## reaction CH3C(C)C(C)CH3* + O* → CH3C(C)C(C)CH2* + OH* on the Ru(0001) surface
rev-vdW-DF2 results
C-H separation at the saddle point for the dissociating bond: 1.45 angstrom
H-O bond length in the transition state (forming bond): 1.19 angstrom
magnitude of the imaginary frequency at the transition state in the rigid-slab approximation: 1272 cm^-1
net Bader charge of the adsorbate at the transition state: -1.56 e
zero-point vibrational energy correction to the forward reaction barrier: -0.14 eV

## CH3OH* dissociation to CH2OH* + H* on F/Ir(111) with 13.6 F atoms/nm², A = 1.03 nm²
rev-vdW-DF2 results
C-H separation at the saddle point for the dissociating bond: 1.51 angstrom
magnitude of the imaginary frequency at the transition state in the rigid-slab approximation: 516 cm^-1
net Bader charge of the adsorbate at the transition state: 0.45 e
zero-point vibrational energy correction to the forward reaction barrier: -0.11 eV

## dissociation of adsorbed CHCHC into adsorbed CCHC and H on CH3C-precovered Rh(111) (4.0 CH3C per nm²), A = 1.01 nm²
rev-vdW-DF2 results
C-H separation at the saddle point for the dissociating bond: 1.65 angstrom
magnitude of the imaginary frequency at the transition state in the rigid-slab approximation: 814 cm^-1
net Bader charge of the adsorbate at the transition state: -0.63 e
zero-point vibrational energy correction to the forward reaction barrier: -0.15 eV

## reaction Mo((CH3)3CN)2(N(CH3)2)2* → Mo(CH3C(CH2)(CH3)N)((CH3)3CN)(N(CH3)2)2* + H* on Mo(110)
rev-vdW-DF2 results
C-H separation at the saddle point for the dissociating bond: 1.56 angstrom
magnitude of the imaginary frequency at the transition state in the rigid-slab approximation: 1118 cm^-1
net Bader charge of the adsorbate at the transition state: -1.92 e
zero-point vibrational energy correction to the forward reaction barrier: -0.18 eV

## elementary step HCO* + * → CO* + H* on Ni(111)
rev-vdW-DF2 results
C-H separation at the saddle point for the dissociating bond: 1.17 angstrom
magnitude of the imaginary frequency at the transition state in the rigid-slab approximation: 273 cm^-1
net Bader charge of the adsorbate at the transition state: -0.47 e
zero-point vibrational energy correction to the forward reaction barrier: -0.07 eV

## elementary step CH3N(CH2)CH3* + * → CH3N(CH)CH3* + H* on Cu(111)
rev-vdW-DF2 results
C-H separation at the saddle point for the dissociating bond: 1.53 angstrom
magnitude of the imaginary frequency at the transition state in the rigid-slab approximation: 715 cm^-1
net Bader charge of the adsorbate at the transition state: -0.13 e
zero-point vibrational energy correction to the forward reaction barrier: -0.18 eV